First-principles data

formula	case	theory	remark	result
4H-SiC(0001), with one H on each top Si atom, after adsorbing 6.1 HCl per nm²	0.98 nm² cell	r2SCAN+rVV10	a rebuilt layer, which a real surface needn't reach; on the hexagonally stacked one of this polytype's two terraces	mean Bader charge before the modification (surface Si bonded to 1 Cl of the added atoms) 2.87 e; mean Bader charge after the modification (surface Si bonded to 1 Cl of the added atoms) 2.94 e; mean length of the intact back bonds to C before the modification (surface Si bonded to 1 Cl of the added atoms) 1.879 Å; mean length of the intact back bonds to C after the modification (surface Si bonded to 1 Cl of the added atoms) 1.859 Å
NiAl(110) + 17.3 F/nm² (adsorbed on the bare surface)	0.92 nm² supercell	r2SCAN+rVV10	a rebuilt layer, which a real surface needn't reach	mean Bader charge before the modification (surface Al bonded to 1 F of the added atoms) 1.51 e; mean Bader charge after the modification (surface Al bonded to 1 F of the added atoms) 2.05 e; mean length of the intact back bonds to Ni before the modification (surface Al bonded to 1 F of the added atoms) 2.508 Å; mean length of the intact back bonds to Ni after the modification (surface Al bonded to 1 F of the added atoms) 2.483 Å
initially bare Al(100), after adsorbing 0.8 Cl per nm²	1.27 nm² cell	r2SCAN+rVV10	-	mean Bader charge before the modification (surface Al bonded to 1 Cl of the added atoms) 0.00 e; mean Bader charge after the modification (surface Al bonded to 1 Cl of the added atoms) 0.40 e; mean length of the intact back bonds to Al before the modification (surface Al bonded to 1 Cl of the added atoms) 2.839 Å; mean length of the intact back bonds to Al after the modification (surface Al bonded to 1 Cl of the added atoms) 2.868 Å
(101) surface of α-cristobalite SiO₂ at an initial F coverage of 4.9 nm⁻² and an added HF coverage of 3.7 nm⁻²	1.63 nm² supercell	r2SCAN+rVV10	a rebuilt layer, which a real surface needn't reach	mean Bader charge before the modification (surface O bonded to 1 H of the added atoms) -1.68 e; mean Bader charge after the modification (surface O bonded to 1 H of the added atoms) -1.47 e; mean length of the intact back bonds to Si before the modification (surface O bonded to 1 H of the added atoms) 1.613 Å; mean length of the intact back bonds to Si after the modification (surface O bonded to 1 H of the added atoms) 1.609 Å
hydroxylated anatase TiO₂(001) with 4.7 × 10¹⁴ terminal OH cm⁻² and 6.2 × 10¹⁴ adsorbed HCl cm⁻²	1.28 nm² supercell	r2SCAN+rVV10	-	mean Bader charge before the modification (surface O bonded to 1 H of the added atoms) -1.13 e; mean Bader charge after the modification (surface O bonded to 1 H of the added atoms) -1.23 e; mean length of the intact back bonds to Ti before the modification (surface O bonded to 1 H of the added atoms) 1.809 Å; mean length of the intact back bonds to Ti after the modification (surface O bonded to 1 H of the added atoms) 2.009 Å
Pt(111) slab, initially bare, with Br surface coverage of 5.0 atoms per square nanometre	0.80 nm² supercell	r2SCAN+rVV10	r2SCAN+rVV10's magnetism here may be an artefact	mean Bader charge before the modification (surface Pt bonded to 1 Br of the added atoms) -0.05 e; mean Bader charge after the modification (surface Pt bonded to 1 Br of the added atoms) 0.05 e; mean length of the intact back bonds to Pt before the modification (surface Pt bonded to 1 Br of the added atoms) 2.782 Å; mean length of the intact back bonds to Pt after the modification (surface Pt bonded to 1 Br of the added atoms) 2.788 Å
a rearranged form of bare β-Ga2O3(010), after replacing 7.3 O per nm² by 2 F each	1.37 nm² cell	r2SCAN+rVV10	a rebuilt layer, which a real surface needn't reach	mean Bader charge before the modification (surface Ga bonded to 1 F of the added atoms) 2.00 e; mean Bader charge after the modification (surface Ga bonded to 1 F of the added atoms) 2.04 e; mean length of the intact back bonds to O before the modification (surface Ga bonded to 1 F of the added atoms) 2.001 Å; mean length of the intact back bonds to O after the modification (surface Ga bonded to 1 F of the added atoms) 1.957 Å
initially bare GaN(10-10), after adsorbing 12.2 F per nm²	0.99 nm² cell	r2SCAN+rVV10	a rebuilt layer, which a real surface needn't reach	mean Bader charge before the modification (lifted surface Ga bonded to 1 F of the added atoms) 1.55 e; mean Bader charge after the modification (lifted surface Ga bonded to 1 F of the added atoms) 0.79 e
aminated (001) face of monoclinic-phase HfO₂ carrying 3.8 bridge-bonded NH₂ and 3.8 bridge-bonded OH per square nanometer, after adsorbing 5.7 molecules of HCl per square nanometer	1.05 nm² supercell	r2SCAN+rVV10	a rebuilt layer, which a real surface needn't reach; the starting surface has a lower form	mean Bader charge before the modification (lifted surface N bonded to 2 H of the added atoms) -1.33 e; mean Bader charge after the modification (lifted surface N bonded to 2 H of the added atoms) -1.12 e
Si(111)-Cl surface with 3.5 nm⁻² of additional adsorbed Cl on top of one Cl per top Si atom	1.15 nm² supercell	r2SCAN+rVV10	a rebuilt layer, which a real surface needn't reach	mean Bader charge before the modification (surface Si bonded to 1 Cl of the added atoms) -0.01 e; mean Bader charge after the modification (surface Si bonded to 1 Cl of the added atoms) 0.29 e; mean length of the intact back bonds to Si before the modification (surface Si bonded to 1 Cl of the added atoms) 2.354 Å; mean length of the intact back bonds to Si after the modification (surface Si bonded to 1 Cl of the added atoms) 2.330 Å
NiO(100), starting from the clean surface, with 2.9 O per nm² each exchanged for 2 Cl	1.38 nm² supercell	r2SCAN+rVV10	a rebuilt layer, which a real surface needn't reach	mean Bader charge before the modification (lifted surface Ni bonded to 4 Cl of the added atoms) 1.24 e; mean Bader charge after the modification (lifted surface Ni bonded to 4 Cl of the added atoms) 1.10 e; mean length of the intact back bonds to O before the modification (lifted surface Ni bonded to 4 Cl of the added atoms) 2.072 Å; mean length of the intact back bonds to O after the modification (lifted surface Ni bonded to 4 Cl of the added atoms) 1.942 Å
initially bare Si0.5Ge0.5(100), with buckled dimers (p(2×2)), after adsorbing 13.1 Br per nm²	1.23 nm² supercell	r2SCAN+rVV10	a rebuilt layer, which a real surface needn't reach; one random arrangement of the alloy	mean Bader charge before the modification (lifted surface Si bonded to 1 Br of the added atoms) -0.15 e; mean Bader charge after the modification (lifted surface Si bonded to 1 Br of the added atoms) 0.88 e; mean length of the intact back bonds to Ge, Si before the modification (lifted surface Si bonded to 1 Br of the added atoms) 2.393 Å; mean length of the intact back bonds to Ge, Si after the modification (lifted surface Si bonded to 1 Br of the added atoms) 2.433 Å